Calculated properties

At the scalar-relativistic r²SCAN level, an isolated system of one neutral lithium atom and one neutral cobalt atom (lowest state found, E(AB) − E(A) − E(B)) (remark: not checked against measurements) shows a pair potential V(r) at r = 0.3 Å of 706.8 eV, a pair potential V(r) at r = 0.35 Å of 476.0 eV, a pair potential V(r) at r = 0.4 Å of 333.2 eV and a pair potential V(r) at r = 0.45 Å of 241.0 eV. At the scalar-relativistic MP2 level, an isolated system of one neutral magnesium atom and one neutral xenon atom (lowest state found, E(AB) − E(A) − E(B)) (remark: not checked against measurements) shows a pair potential V(r) at r = 1.1 Å of 84.29 eV, a pair potential V(r) at r = 1.2 Å of 60.42 eV, a pair potential V(r) at r = 1.3 Å of 44.09 eV, a pair potential V(r) at r = 1.4 Å of 32.33 eV, a pair potential V(r) at r = 1.5 Å of 23.68 eV and a pair potential V(r) at r = 1.6 Å of 17.31 eV. According to scalar-relativistic PBE0, an isolated system of one neutral potassium atom and one neutral iron atom (lowest state found, E(AB) − E(A) − E(B)) (remark: not checked against measurements) has a pair potential V(r) at r = 1.8 Å of 2.624 eV, a pair potential V(r) at r = 2 Å of 1.204 eV, a pair potential V(r) at r = 2.2 Å of 0.422 eV and a pair potential V(r) at r = 2.4 Å of -0.039 eV. At the scalar-relativistic MP2 level, an isolated system of one neutral chlorine atom and one neutral germanium atom (lowest state found, E(AB) − E(A) − E(B)) (remark: not checked against measurements) shows a pair potential V(r) at r = 1.5 Å of 5.959 eV, a pair potential V(r) at r = 1.6 Å of 1.866 eV, a pair potential V(r) at r = 1.8 Å of -2.343 eV and a pair potential V(r) at r = 2 Å of -3.792 eV. At the scalar-relativistic Hartree-Fock level, an isolated pair of neutral K and Te atoms (lowest electronic state found, relative to the separate atoms) (remark: not checked against measurements) shows a pair potential V(r) at r = 0.25 Å of 10217.4 eV, a pair potential V(r) at r = 0.3 Å of 6729.6 eV, a pair potential V(r) at r = 0.35 Å of 4543.2 eV, a pair potential V(r) at r = 0.4 Å of 3197.8 eV, a pair potential V(r) at r = 0.45 Å of 2332.0 eV and a pair potential V(r) at r = 0.5 Å of 1753.7 eV. According to scalar-relativistic r²SCAN, an isolated system of one neutral sulfur atom and one neutral titanium atom (lowest state found, E(AB) − E(A) − E(B)) (remark: not checked against measurements) has a pair potential V(r) at r = 0.15 Å of 12026.0 eV, a pair potential V(r) at r = 0.2 Å of 6899.0 eV, a pair potential V(r) at r = 0.25 Å of 4417.1 eV, a pair potential V(r) at r = 0.3 Å of 2967.2 eV, a pair potential V(r) at r = 0.35 Å of 2023.1 eV and a pair potential V(r) at r = 0.4 Å of 1426.6 eV. According to scalar-relativistic PBE0, an isolated system of one neutral rubidium atom and one neutral tellurium atom (lowest state found, E(AB) − E(A) − E(B)) (remark: not checked against measurements) has a pair potential V(r) at r = 1.3 Å of 79.77 eV, a pair potential V(r) at r = 1.4 Å of 55.37 eV, a pair potential V(r) at r = 1.5 Å of 38.47 eV, a pair potential V(r) at r = 1.6 Å of 26.83 eV, a pair potential V(r) at r = 1.8 Å of 13.12 eV and a pair potential V(r) at r = 2 Å of 5.959 eV. According to scalar-relativistic CCSD(T), an isolated system of one neutral beryllium atom and one neutral indium atom (lowest state found, E(AB) − E(A) − E(B)) (remark: not checked against measurements) has a pair potential V(r) at r = 0.125 Å of 8974.0 eV, a pair potential V(r) at r = 0.15 Å of 6531.8 eV, a pair potential V(r) at r = 0.2 Å of 3881.5 eV, a pair potential V(r) at r = 0.25 Å of 2477.4 eV, a pair potential V(r) at r = 0.3 Å of 1636.0 eV and a pair potential V(r) at r = 0.35 Å of 1119.1 eV. At the scalar-relativistic PBE0 level, an isolated pair of neutral Al and Os atoms (lowest electronic state found, relative to the separate atoms) (remark: not checked against measurements; lacks spin-orbit coupling, which matters here) shows a pair potential V(r) at r = 0.9 Å of 177.6 eV, a pair potential V(r) at r = 1 Å of 111.3 eV, a pair potential V(r) at r = 1.1 Å of 70.08 eV, a pair potential V(r) at r = 1.2 Å of 44.64 eV, a pair potential V(r) at r = 1.3 Å of 28.76 eV and a pair potential V(r) at r = 1.4 Å of 18.03 eV. According to scalar-relativistic Hartree-Fock, an isolated system of one neutral yttrium atom and one neutral tungsten atom (lowest state found, E(AB) − E(A) − E(B)) (remark: not checked against measurements; lacks spin-orbit coupling, which matters here) has a pair potential V(r) at r = 1.8 Å of 7.246 eV, a pair potential V(r) at r = 2 Å of 3.652 eV and a pair potential V(r) at r = 2.2 Å of 2.150 eV. According to scalar-relativistic ωB97M-V, an isolated pair of neutral Mg and Au atoms (lowest electronic state found, relative to the separate atoms) (remark: not checked against measurements) has a pair potential V(r) at r = 2 Å of 0.037 eV and a pair potential V(r) at r = 2.2 Å of -0.989 eV. At the scalar-relativistic MP2 level, an isolated system of one neutral rhenium atom and one neutral lead atom (lowest state found, E(AB) − E(A) − E(B)) (remark: not checked against measurements; lacks spin-orbit coupling, which matters here; less sure, as one determinant describes the pair poorly) shows a pair potential V(r) at r = 1.5 Å of 43.69 eV. At the scalar-relativistic Hartree-Fock level, an isolated system of one neutral helium atom and one neutral tantalum atom (lowest state found, E(AB) − E(A) − E(B)) (remark: not checked against measurements) shows a pair potential V(r) at r = 0.35 Å of 663.7 eV, a pair potential V(r) at r = 0.4 Å of 469.9 eV, a pair potential V(r) at r = 0.45 Å of 339.9 eV and a pair potential V(r) at r = 0.5 Å of 250.1 eV. According to scalar-relativistic PBE0, an isolated system of one neutral nickel atom and one neutral molybdenum atom (lowest state found, E(AB) − E(A) − E(B)) (remark: not checked against measurements) has a pair potential V(r) at r = 1.2 Å of 39.21 eV, a pair potential V(r) at r = 1.3 Å of 23.42 eV, a pair potential V(r) at r = 1.4 Å of 13.76 eV, a pair potential V(r) at r = 1.5 Å of 7.867 eV, a pair potential V(r) at r = 1.6 Å of 4.283 eV and a pair potential V(r) at r = 1.8 Å of 0.849 eV. According to scalar-relativistic PBE0, the Rh–Rh pair (neutral atoms, isolated) (lowest state found, E(AB) − E(A) − E(B)) (remark: not checked against measurements) has a pair potential V(r) at r = 0.35 Å of 8099.8 eV, a pair potential V(r) at r = 0.4 Å of 5550.5 eV, a pair potential V(r) at r = 0.45 Å of 3942.6 eV, a pair potential V(r) at r = 0.5 Å of 2898.5 eV, a pair potential V(r) at r = 0.6 Å of 1652.4 eV and a pair potential V(r) at r = 0.7 Å of 958.1 eV. According to scalar-relativistic PBE0, an isolated system of one neutral silicon atom and one neutral chromium atom (lowest state found, E(AB) − E(A) − E(B)) (remark: not checked against measurements) has a pair potential V(r) at r = 0.45 Å of 956.7 eV, a pair potential V(r) at r = 0.5 Å of 710.1 eV, a pair potential V(r) at r = 0.6 Å of 420.2 eV, a pair potential V(r) at r = 0.7 Å of 266.9 eV, a pair potential V(r) at r = 0.8 Å of 169.8 eV and a pair potential V(r) at r = 0.9 Å of 104.0 eV.